## Q³ α-cristobalite SiO2(101) surface (4.9 SiOH nm⁻²), band of the torsion of OH bonded to Si (mixed with the Si-O stretch of OH bonded to Hf and Si; bend of OH bonded to Hf; one mode per cell) at the reacting site after the step O-HfCl3* + H2O → O-HfCl2(OH)* + HCl (earlier: HfCl4 binds at O-H and loses Cl as HCl), computational cell 1.6 nm² in area
rev-vdW-DF2 results
remark: not checked against measurements; the product may have lower forms
integrated IR absorption intensity per cell, polarised along the surface normal: 22 km/mol

## otherwise H-passivated (110) surface of Si, band of the Si-H stretch of SiH3 bonded to Si (2 modes per cell) at the reacting site after the step Si2H6(g) → Si2H5* + H* (at two bonded surface atoms (bare Ge and bare Ge)), computational cell 1.3 nm² in area
rev-vdW-DF2 results
remark: not checked against measurements; the product may have lower forms
integrated IR absorption intensity per cell, polarised along the surface normal: 69 km/mol